Ag2MgS4Sn (I-4) | DFT-PBEsol | second-order elastic constant C13 54.60 GPa | second-order elastic constant C33 72.89 GPa | second-order elastic constant C44 21.18 GPa | Poisson's ratio νH in the Hill approximation 0.383 | aggregate compressional wave velocity VP 4.318 km s⁻¹ | isotropic aggregate VS 1.877 km s⁻¹